the study of adsorption in BEEF-vdW (on RPBE's structures) gives the (221) surface of Mo2IrB2 [Pnnm] a BEEF-vdW uncertainty in the adsorption energy of CO of 0.14 eV.
the study of adsorption in BEEF-vdW (on RPBE's structures) gives the Zr₄V₄Ni₃Ru (100) surface [No. 38] a BEEF-vdW uncertainty in the adsorption energy of CO of 0.22 eV.
the study of adsorption in BEEF-vdW (on RPBE's structures) gives the TaMoN (001) surface [No. 129] (slab: large) a BEEF-vdW uncertainty in the adsorption energy of CO of 0.13 eV.
the study of adsorption in BEEF-vdW (on RPBE's structures) gives the MnP-type platinum monogermanide (011) surface a BEEF-vdW uncertainty in the adsorption energy of CO of 0.15 eV.
the study of adsorption in BEEF-vdW (on RPBE's structures) predicts that the Ta₃V₇Si₆ (0001) surface [No. 189] has a BEEF-vdW uncertainty in the adsorption energy of CO of 0.17 eV.
the study of adsorption in BEEF-vdW (on RPBE's structures) predicts that the WSi (001) surface [No. 129] has a BEEF-vdW uncertainty in the adsorption energy of CO of 0.31 eV.
the study of adsorption in BEEF-vdW (on RPBE's structures) gives the V₆MnGa (100) surface [No. 200] a BEEF-vdW uncertainty in the adsorption energy of CO of 0.29 eV.
the study of adsorption in BEEF-vdW (on RPBE's structures) predicts that the AuCu3-type YPt₃ (111) surface has a BEEF-vdW uncertainty in the adsorption energy of CO of 0.32 eV.
the study of adsorption in BEEF-vdW (on RPBE's structures) gives the TiTc₂ (110) surface [No. 139] a BEEF-vdW uncertainty in the adsorption energy of CO of 0.23 eV.
the study of adsorption in BEEF-vdW (on RPBE's structures) predicts that the (001) surface of Ca2Rh3P3 [Immm] has a BEEF-vdW uncertainty in the adsorption energy of CO of 0.18 eV.
the study of adsorption in BEEF-vdW (on RPBE's structures) gives the Ta₃AlC₂ MAX phase (0001) surface (slab: large) a BEEF-vdW uncertainty in the adsorption energy of CO of 0.21 eV.
the study of adsorption in BEEF-vdW (on RPBE's structures) predicts that the (100) surface of cubic perovskite BaNbO3 [Pm-3m] has a BEEF-vdW uncertainty in the adsorption energy of CO of 0.13 eV.
the study of adsorption in BEEF-vdW (on RPBE's structures) gives the Ti₂MoCu (001) surface [No. 123] a BEEF-vdW uncertainty in the adsorption energy of CO of 0.21 eV.
the study of adsorption in BEEF-vdW (on RPBE's structures) gives the Pt₂Ge (101) surface [No. 139] (slab: large) a BEEF-vdW uncertainty in the adsorption energy of CO of 0.11 eV.
the study of adsorption in BEEF-vdW (on RPBE's structures) predicts that the Ta₃Ga₂N (110) surface [No. 213] has a BEEF-vdW uncertainty in the adsorption energy of CO of 0.15 eV.
the study of adsorption in BEEF-vdW (on RPBE's structures) gives the (110) surface of RhCuAl2 [Fm-3m] a BEEF-vdW uncertainty in the adsorption energy of CO of 0.12 eV.
the study of adsorption in BEEF-vdW (on RPBE's structures) predicts that the Ta₅GeB₂ (001) surface [No. 140] has a BEEF-vdW uncertainty in the adsorption energy of CO of 0.27 eV.
the study of adsorption in BEEF-vdW (on RPBE's structures) predicts that the beta-wolfram (100) surface has a BEEF-vdW uncertainty in the adsorption energy of CO of 0.19 eV.
the study of adsorption in BEEF-vdW (on RPBE's structures) gives the TaNb₆Al (100) surface [No. 200] a BEEF-vdW uncertainty in the adsorption energy of CO of 0.22 eV.
the study of adsorption in BEEF-vdW (on RPBE's structures) predicts that the Zr₂InN MAX phase (10-10) surface has a BEEF-vdW uncertainty in the adsorption energy of CO of 0.20 eV.
the study of adsorption in BEEF-vdW (on RPBE's structures) gives the (001) surface of AlV2O4 [Fd-3m] a BEEF-vdW uncertainty in the adsorption energy of CO of 0.26 eV.